DFT results

Q: What does DFT (LDA) give for a neutral H interstitial in Zn2PBr (I-42d) (32-atom cell) (remark: doubtful: the moment doesn't fit the electron count, so bands are partly filled on this k-mesh)?
A: The net spin moment of the cell is 0.815 μB and the largest spin moment on one atom is 0.313 μB.

Q: What does DFT-PBEsol give for Br substituting for N (site 2 of 2) in Mg3N2 (Ia-3) (1 in 16) (remark: doubtful)?
A: The net spin moment of the cell is 0.445 μB and the largest spin moment on one atom is 0.005 μB.

Q: What does PBEsol+SOC give for the Sc_Fe defect in rhombohedral bismuth ferrite (1 of 8 replaced)?
A: The net spin moment of the cell is 4.989 μB, the largest spin moment on one atom is 3.742 μB and the largest orbital moment on one atom, in size is 0.026 μB.

Q: What does DFT-r2SCAN give for the B_Si defect in orthorhombic Zn₂SiO₅ (Imm2, no. 44) (1 of 4 replaced)?
A: The net spin moment of the cell is 1 μB and the largest spin moment on one atom is 0.174 μB.

Q: What does DFT-PBEsol give for the neutral Vac_F defect in monoclinic KGeF₂Cl (P2₁/m, no. 11) (40-atom simulation cell)?
A: The net spin moment of the cell is 1 μB and the largest spin moment on one atom is 0.113 μB.

Q: What does r²SCAN+rVV10 give for the P_O defect in cubic double perovskite strontium gallium tantalate (1 of 18 replaced)?
A: The net spin moment of the cell is 1 μB and the largest spin moment on one atom is 0.425 μB.

Q: What does r²SCAN+D3(BJ) give for Ba substituting for La in Rb3LaCl6 (R-3) (1 in 4)?
A: The net spin moment of the cell is 1 μB and the largest spin moment on one atom is 0.128 μB.

Task: estimate the MS0 result for the neutral Clᵢ defect in orthorhombic W₆PCl₁₇ (Imm2, no. 44) (24-atom simulation cell).
Answer: net spin moment of the cell 1 μB and largest spin moment on one atom 0.849 μB